Calculated properties

HSEsol predicts that hexagonal InN has a magnetic moment of 0.00 μB/atom. DFT (r2SCAN) predicts that Dy4GeSe3 in I4/mmm, No. 139 has a formation enthalpy of -1.89 eV/atom. DFT (r2SCAN) gives V3Ru4Si in Im-3m, No. 229 a shear elastic modulus of 111 GPa and a tensile modulus of 291 GPa. DFT (r2SCAN) predicts that Mo11NiSi24 in P1, No. 1 has a shear elastic modulus of 143 GPa and a tensile modulus of 350 GPa. DFT (r2SCAN) predicts that AgAu4Sn in C2 has a shear elastic modulus of 19 GPa and a tensile modulus of 54 GPa. r2SCANh gives Zn11GeMo12O48 in C2, No. 5 (no spin) a computed band gap of 0.36 eV. DFT (r2SCAN) predicts that TiFeSi in Pnma, No. 62 has an average vacancy-set energy of 2.45 eV. DFT (r2SCAN) gives a neutral Se vacancy in Ca2Bi2Se5 in P-3m1 (Se-rich) an energy of formation of 2.11 eV. hybrid DFT (HSE06) gives Gd12Nb3AsO28 in C2/m, No. 12 a computed band gap of 4.46 eV. hybrid DFT (HSE06) gives Ba2CdO3 in C2/c, No. 15 a computed smallest direct gap of 3.46 eV and a computed electronic band gap E_g with SOC included of 3.45 eV. r2SCAN+rVV10 gives Mg3ZnTe4 in P-43m, No. 215 a formation enthalpy of -0.89 eV/atom. DFT (r2SCAN) predicts that the (104) face of LaPt2Al2 in I4/mmm, No. 139 has a γ_surf of 1.36 J m-2. RPA on RPBE's orbitals, for r2SCAN's lowest face gives ZrGeSb in P4/nmm an E_surf (RPA) of 1.10 J m-2. hybrid DFT (HSE06) gives SrSnS3 in Pnma, No. 62 a computed band gap of 1.61 eV. DFT (r2SCAN) gives the (12-33) face of Fe7Co2 in P-3m1, No. 164 a γ_surf of 2.78 J m-2. DFT (r2SCAN) predicts that ScZr3N2 in P6_3/mmc, No. 194 has a formation enthalpy of -1.30 eV/atom.